DFT results

According to r²SCAN, an O atom (bonded to 2 In, 1 Ga and 1 Zn; 2.62 Å from the defect) at interstitial H (charge -1; as H on metal; nearest metals In at 1.8 Å, Zn at 1.9 Å, In at 2.3 Å, Ga at 2.5 Å and Zn at 3.4 Å) in a-In–Ga–Zn–O with cation ratio In:Ga:Zn = 5:1:3 (remark: such values missed their lab check; a learned potential made the glass; usually not the lowest form at this charge) has a nuclear quadrupole coupling constant C_Q of ¹⁷O of 3.51 MHz and a η_Q of 0.12.
According to transition-state theory on rev-vdW-DF2//r2SCAN+rVV10, the reaction Hf(NMe2)4 → C8H23HfN4* + H* (by C-H scission; Hf(NMe2)4 = tetrakis(dimethylamido)hafnium) at a full inhibitor layer of hexanethiol (bound by HexSH → C6H13S* + ½ H2; 5.7 per nm²), less one molecule per cell, on bare Ru(0001) (1.57 nm² cell, gas at 10 Pa) (remark: not checked against measurements; from a constrained structure, not a true saddle; the final products' energy is unknown; with estimated vibrations) has a log10 of the net turnover frequency in s⁻¹ at 150 °C, neglecting competing reactions of -49.7, a log10 of the net turnover frequency in s⁻¹ at 250 °C, neglecting competing reactions of -41.5 and a log10 of the net turnover frequency in s⁻¹ at 350 °C, neglecting competing reactions of -35.8.
At the r2SCAN-D4//ωB97X-D3(BJ) level, the gas-phase ion-pair formation e⁻ + BF3(OMe2) → BF2(OMe2)⁺ + F⁻ + e⁻ (remark: not checked against measurements) shows a thermochemical onset at 0 K of 9.07 eV.
According to B2GP-PLYP-D3(BJ)//ωB97X-D3(BJ), gaseous Sb2 (name: diantimony) (remark: not checked against measurements) has a vertical IE of 8.59 eV, an ionization energy (adiabatic) of 8.35 eV, a vertical EA of 1.03 eV, an adiabatic electron affinity of 1.24 eV and a vertical detachment energy (VDE) of the anion of 1.55 eV.
At the r2SCAN + a Boltzmann size-effect model level, Mg2Cu (space group Fddd, orthorhombic) ((110) surface on top, [1-10] current flow, single-crystal, purely diffuse surfaces, axes labelled a shortest, c longest) (remark: not checked against measurements; its bulk resistivity comes from a calculation that missed its lab check) shows an electrical resistivity as a 5 nm thin film at 295 K of 16.0 uOhm cm, an electrical resistivity as a 10 nm thin film at 295 K of 11.8 uOhm cm and an electrical resistivity as a 20 nm thin film at 295 K of 9.27 uOhm cm.
At the ωB97M-V//ωB97X-D3(BJ) level, gaseous ZrCl2(NCO) (name: dichloro(isocyanato)zirconium) (remark: not checked against measurements) shows an ionization energy (adiabatic) of 7.65 eV.
According to PBE0-D3(BJ), gaseous Zr(MeCp)(OtBu)3 has an electric dipole moment of 0.37 D, a HOMO level of -6.45 eV, a calculated HOMO–LUMO gap of 6.16 eV, an E_ZPVE of 1280.6 kJ/mol, a S° at T = 298 K of 779 J/(mol K) and a harmonic vibrational frequency of the most intense IR band of 1226 cm⁻¹.
At the scalar-relativistic LDA level, an isolated neutral K–W atom pair (lowest potential curve found, separated-atom asymptote set to zero) (remark: not checked against measurements; lacks spin-orbit coupling, which matters here) shows an E_int at R = 1.6 Å of 10.48 eV, an E_int at R = 1.8 Å of 4.263 eV, an E_int at R = 2 Å of 1.442 eV, an E_int at R = 2.2 Å of 0.030 eV, an E_int at R = 2.4 Å of -0.785 eV and an E_int at R = 2.6 Å of -1.271 eV.
At the r2SCAN+rVV10 level, the reaction Si-H + HF → Si-F + H2 of one molecule with one Si-H bond in amorphous H12Si108 (a-Si:H, 10 at.% H) (at one 1.5 Å bond picked as typical, with the attacked Si bonded to H at 1.50, Si at 2.30, Si at 2.30 and Si at 2.36 Å, and the leaving H to 1 Si, with the molecule beside it, before it reacts) (remark: a learned potential made the glass) shows a Bader effective charge of the Si being attacked of 0.43 e, a net atomic charge of the leaving H from Bader analysis of -0.65 e, a q_Bader(F of the molecule) of -0.78 e and a Bader charge q(H) of the transferred atom of 0.73 e.
According to harmonic transition-state theory on rev-vdW-DF2, the reaction HF* → F* + H* on Si-terminated tetragonal MoSi2(112) precovered with 14.5 F per nm² (1.24 nm² cell) (remark: this method missed its lab check on clean surfaces' barriers; the surface itself rearranges; an adsorbed state may be short-lived; the layer has a lower arrangement that the search missed; the layer rearranges into a higher form than its reference, and a lower one may exist; may include a further rebuilding of the surface) has a decadic logarithm of the forward rate coefficient in s⁻¹ at 200 °C of 3.3, a decadic logarithm of the forward rate coefficient in s⁻¹ at 300 °C of 4.7 and a decadic logarithm of the forward rate coefficient in s⁻¹ at 400 °C of 5.8.
At the HSE06 on r2SCAN geometries level, an O atom (bonded to 1 Ga and 2 Zn at 1.79 to 2.00 Å) in a-In–Ga–Zn–O with cation ratio In:Ga:Zn = 1:3:6 (defect-free, melt-quenched sample 2) (remark: such values missed their lab check; a learned potential made the glass) shows a nuclear quadrupole coupling constant C_Q of ¹⁷O of 5.13 MHz.
According to LAK on r2SCAN geometries, ZnO (space group P63mc) doped with 1.2×10²¹ cm⁻³ Si (2.78% of the Zn sublattice) (periodic charge-neutral doping, pristine r2SCAN lattice constants, SOC not included) (remark: not checked against measurements) has an electron Fermi energy (E_F − E_c) from the unperturbed host band structure at the same carrier concentration of 1.645 eV and a density of states at the Fermi energy for a rigid-band model of the pristine host with equal electron density of 3.1e+21 per eV per cm³.